Computed values

Within r2SCANh, Cu1 N2 P1 (I-42d) is found to have an electronic permittivity of 5.58, a lowest optical vibration at Γ of 119 cm⁻¹ and a highest vibration at Γ, with the longitudinal shift of 1144 cm⁻¹.

Within r2SCAN+rVV10, In4 Se8 Sn1(110) surface (P-4) (remark: may be polar) is found to have a surface energy of 0.56 J/m².

Within HSE, Gd1 K1 Na1 Nb1 O5 (P4/nmm) is found to have a calculated band gap of 4.73 eV.

Cu2 S2 Si1 Te2 Zn1 (P1) was studied in r²SCAN, where its volume equals 21.9 Å³ per atom.

Li2 S3 Zr1 (C2/m) was studied in r2SCAN+D4, where its magnetic moment equals 0.00 μB per atom.

Within HSEsol, Al1 B2 Bi1 O6 (R-3) is found to have a calculated least direct gap of 5.77 eV, a calculated band gap with spin-orbit coupling of 4.49 eV, a density of 5.89 g/cm³ and an energy above competing phases of 30 meV/atom.

Within r²SCAN, Hf4 Lu1 N5 (R-3m) is found to have a shear modulus of 170 GPa and a Young's modulus of 419 GPa.

yttrium(II) oxide(10-11) surface (R-3m) was studied in r²SCAN, where its surface energy equals 1.10 J/m².